{"compound": "tetragonal InGaAs2(100) [zincblende (110)]/tetragonal AlGaAs2(112) [zincblende (110)] interface, coincidence cell 4", "method": "r2SCAN+rVV10", "interfacial work of separation [J/m2]": 1.70, "min. cross-interface atomic distance [Å]": 2.43, "interface dipole barrier [eV]": 0.05}